Simulation summary

Task: estimate the DFT-r2SCAN result for a palladium-on-silicon substitution in alpha-quartz SiO2 (μ_tot(q = +1) = 1 μB, μ_tot(q = 0) = 2 μB) (remark: the spin is unsure; a lower state was found; such energies were too low in their lab check).
Answer: vertical emission energy if radiative (electron capture at charge +1) 5.15 eV and vertical photoionization energy (hole release from charge +1) 1.46 eV

Task: estimate the HSE06 on r²SCAN geometries result for an O atom (bonded to 2 Ga and 2 Zn; to 2 Ga and 1 Zn without the defect; 2.20 Å from the defect) at an O vacancy (charge 0; the missing O was bonded to 2 Ga and 1 Zn; nearest metals Zn at 1.4 Å, Ga at 1.6 Å, Ga at 2.6 Å, Ga at 3.2 Å and Zn at 3.5 Å) in a-InGaZnO4 cooled at a rate of 3 × 10¹² K/s (remark: such values missed their lab check; a learned potential made the glass; the sign means little, as η is near 1).
Answer: quadrupole coupling C_Q of ¹⁷O 2.13 MHz